DFT (PBEsol) run on BaSn3 (P63/mmc), (0001) surface, 8.1 Å film finished: surface energy = 0.56 J m-2
r2SCAN meta-GGA run on Mo4GaS8 (F-43m), (001) surface, 14.7 Å film (remark: doubtful: it includes the strain energy of another functional's geometry) finished: surface energy = 0.45 J m-2
DFT (PBEsol) run on beta-NaFeO2-type zinc germanium dinitride, (1 0 0) surface, 10.8 Å film finished: surface energy = 1.72 J m-2
r2SCAN meta-GGA run on TiSiGe (Fdd2), (100) surface, 4.9 Å film (remark: doubtful: it includes the strain energy of another functional's geometry) finished: surface energy = 1.17 J m-2
PET-OMat-S+D3(BJ) (machine-learned potential) run on 15R-zinc(II) sulfide, (11-20) surface, 5.7 Å film finished: surface energy = 0.69 J m-2
r2SCAN meta-GGA run on ordered Ta0.5Nb0.5C (P-6m2), (11-20) surface, 9.2 Å film (remark: doubtful: it includes the strain energy of another functional's geometry) finished: surface energy = 2.41 J m-2
DFT (PBEsol) run on L21 AlRu2Nb, (1 1 0) surface, 6.6 Å film (remark: doubtful: it includes the strain energy of another functional's geometry) finished: surface energy = 2.82 J m-2
EAM (force field) run on NiCoFe2 (Pmmm), (1 1 0) surface, 8.1 Å film finished: surface energy = 1.59 J m-2
DFT (PBE) run on Ni3Pt2Co (C2/m), (1 0 0) surface, 19.2 Å film finished: surface energy = 1.34 J m-2
DFT (PBEsol) run on AlGa2SbAs2 (P3m1), (11-20) surface, 4.1 Å film finished: surface energy = 0.50 J m-2
RPBE run on Mo3Ti2 (C2/m), (1 0 0) surface, 6.3 Å film (remark: doubtful: it includes the strain energy of another functional's geometry) finished: surface energy = 2.34 J m-2
SevenNet-l3i5 (machine-learned potential) run on Na2LiRh3O6 (C2/m), (010) surface, 14.1 Å film finished: surface energy = 1.33 J m-2
DFT-LDA run on NiPtGeSi (Pmn21), (1 0 0) surface, 7.1 Å film (remark: doubtful: it includes the strain energy of another functional's geometry) finished: surface energy = 1.93 J m-2
DFT (PBE) run on Sn3SeTe2 (P-3m1), (11-20) surface, 8.9 Å film finished: surface energy = 0.20 J m-2
r2SCAN+rVV10 run on LiNiOS (P3m1), (11-20) surface, 7.5 Å film finished: surface energy = 1.30 J m-2
DFT-LDA run on Cu2CaSi2 (I4/mmm), (1 0 0) surface, 8.1 Å film (remark: doubtful: it includes the strain energy of another functional's geometry) finished: surface energy = 1.47 J m-2
SevenNet-0 (machine-learned potential) run on PtNiCuAl2 (P3m1), (11-20) surface, 6.1 Å film finished: surface energy = 1.31 J m-2
SevenNet-l3i5 (machine-learned potential) run on LaYO3 (P3m1), (11-20) surface, 7.6 Å film finished: surface energy = 0.94 J m-2
DFT (PBEsol) run on NbZr2N3 (P-3m1), (10-10) surface, 11.0 Å film finished: surface energy = 2.66 J m-2
MACE-MPA-0 (machine-learned potential) run on AgW4 (I4/mmm), (1 1 0) surface, 6.8 Å film finished: surface energy = 2.25 J m-2
DFT-LDA run on CsRbGeF6 (F-43m), (110) surface, 6.4 Å film (remark: doubtful: it includes the strain energy of another functional's geometry) finished: surface energy = 0.18 J m-2
DFT (PBE) run on hexagonal rhenium diboride (P63/mmc), (10-10) surface, 7.6 Å film finished: surface energy = 3.19 J m-2
DFT-LDA run on LaGeSn (I-4m2), (1 0 0) surface, 8.7 Å film (remark: doubtful: it includes the strain energy of another functional's geometry) finished: surface energy = 0.90 J m-2
rVV10 run on Hf3Ge2 (P4/mbm), (1 0 0) surface, 14.2 Å film (remark: doubtful: it includes the strain energy of another functional's geometry) finished: surface energy = 2.21 J m-2